Computed values

DFT-r2SCAN predicts that a dilute Fe solute in Y2Ge5 (Pmmn) has a heat of solution of Fe of 1.38 eV, a heat of solution of Fe at saturation of 1.53 eV and a change of volume by one atom of Fe of 1.1 Å³.
DFT-r2SCAN predicts that a single iron impurity atom in Hf4InN (P2/m) has a heat of solution of Fe of 0.75 eV, a heat of solution of Fe at saturation of 1.11 eV and a change of volume by one atom of Fe of -5.9 Å³.